DFT results

monoclinic PoAt2Br6 (C2/c) by r2SCAN+rVV10 → computed minimum direct energy gap 1.26 eV, computed band-gap energy (incl. SOC) 0.15 eV, computed spin-orbit-corrected direct band-gap energy 0.17 eV
Tl3Sc(BO3)2 (P-3m1) by r2SCAN shifted to the HSE06 gap → index of refraction at 589 nm for light polarized perpendicular to the c-axis 2.48, RI at 589 nm (along c) 2.23
rhombohedral YScSbSe (R3m) by r2SCAN+rVV10 → electric field gradient Vzz at Y -2.18 ×10²¹ V/m², Y quadrupolar asymmetry parameter ηQ 0.00, electric field gradient Vzz at Sc -0.79 ×10²¹ V/m², Sc quadrupolar asymmetry parameter ηQ 0.00, modulus of the scandium nuclear quadrupole coupling e²Qq/h 4.20 MHz, maximum scandium nuclear quadrupole resonance (NQR) frequency 0.900 MHz
tetragonal LaCu4Ga8 (I4/mmm) by r²SCAN → plasma frequency 5.24 eV, rms band velocity at the Fermi level 7.58 ×10⁵ m/s, resistivity–mean free path product (ρλ) 14.4 ×10⁻¹⁶ Ω m², ωp,min 5.14 eV, largest intraband plasma frequency 5.44 eV, ρλ product along the best axis 13.2 ×10⁻¹⁶ Ω m²
orthorhombic Zr3PtO (Cmcm) by r²SCAN → unscreened free-electron (Drude) plasma energy 3.23 eV, smallest eigenvalue of the unscreened plasma frequency tensor 2.82 eV, position of the lowest plasmon resonance 14.70 eV, solar absorptivity of the opaque material 43 %, T_vis of a 10 nm film 20 %, spectral width of the indefinite-permittivity range 0.00 eV
triclinic C5H4LiNO3S (P-1) by r2SCAN+rVV10 → electron effective mass m* along a direction tilted 6° from the reciprocal axis b* 9.4 m_e, me* at 6° from c 16 m_e
tetragonal La2Ni2Sb (P4/mbm) by r²SCAN → average Bader charge of La 1.31 e, average Bader charge of Ni -0.78 e, average Bader charge of Sb -1.06 e
orthorhombic Zn2Ga3Sn (Cmcm) by r²SCAN → closest Zn–Ga contact distance 2.68 Å, shortest Zn–Zn distance 2.68 Å, shortest Ga–Ga distance 2.71 Å, closest Ga–Sn contact distance 2.84 Å